First-principles data

* OH,H-co-terminated Si(100)-(2×1), one OH and one H per dimer, with same-side placement of every OH in the row, etch step (*Si)2(*SiH)Si(OH) + HF(g) → (*Si)(*SiH)SiF(OH) + *SiH (HF breaking the Si-Si back bond), periodic surface cell, 1.18 nm² in area: ωB97M-V//r²SCAN+rVV10 with a CCSD(T) cluster correction (remark: not checked against measurements) ΔE<sub>ads</sub> before reaction (negative if bound) -0.63 eV, reaction energy from the separated reactants to the product -0.82 eV